{"formula": "tetragonal Nb5Se4(110)/rhombohedral Sb2TeSe2(0001) interface", "xc": "r²SCAN+rVV10 with HSE06 band edges", "remark": "this method failed a lab check: a barrier's change between two metals on one substrate", "p-SBH [eV]": 0.668}
{"formula": "tetragonal YSi2(001)/L12 ThRh3(100) stack", "xc": "r²SCAN+rVV10", "ideal work of separation [J/m2]": 6.34, "shortest film–substrate distance [Å]": 2.31, "interfacial contact potential [eV]": -0.161}
{"formula": "HfB2 on top of InAlAs2(110)", "xc": "r²SCAN with HSE06 band edges", "remark": "this method failed a lab check: a barrier's change between two contacts on one III–V crystal; this method failed a lab check: a barrier's change between two nitrides or other such compounds on Si or Ge", "n-SBH [eV]": 0.533, "p-SBH [eV]": 0.827}
{"formula": "P6222 NbGe2(10-10) on F-43m AlP(110)", "xc": "r²SCAN+rVV10 with HSE06 band edges", "remark": "this method failed a lab check: a barrier's change between two metals on one substrate", "n-SBH [eV]": 0.759, "p-SBH [eV]": 1.51}
{"formula": "interface of InxGa1−xAs (x = 0.75) with In0.125Al0.375Ga0.5As (substrate: InP(001))", "xc": "HSE06+SOC", "ΔEc (In0.125Al0.375Ga0.5As relative to In0.75Ga0.25As) [eV]": 0.652, "ΔEv (In0.75Ga0.25As relative to In0.125Al0.375Ga0.5As) [eV]": 0.122, "theoretical band gap Eg of In0.75Ga0.25As [eV]": 0.448, "theoretical band gap Eg of In0.125Al0.375Ga0.5As [eV]": 1.22}
{"formula": "hexagonal Nb4AlC3(0001)/hexagonal WC(10-11) stack", "xc": "r²SCAN+rVV10", "ideal work of separation [J/m2]": 5.07, "shortest film–substrate distance [Å]": 2.37, "interfacial contact potential [eV]": 0.427}
{"formula": "hexagonal Zr(0001)/tetragonal TmOI(001) stack", "xc": "r²SCAN+rVV10", "remark": "this method failed a lab check: work of separation", "ideal work of separation [J/m2]": 0.518}
{"formula": "C2CrSc", "sg": "P63/mmc", "xc": "r²SCAN+rVV10", "net spin moment [μ_B/atom]": 0.00}